DFT results

Formula & Symmetry & Functional & V/N [A^3/atom] \\
\hline
ordered MgZnSn$_{0.5}$Ge$_{0.5}$O$_{4}$ & C2/m, no. 12 & hybrid DFT (HSE06) & 11 \\
Al$_{2}$CN$_{2}$O$_{2}$ & P6$_{3}$/mmc, no. 194 & DFT-PBEsol & 10 \\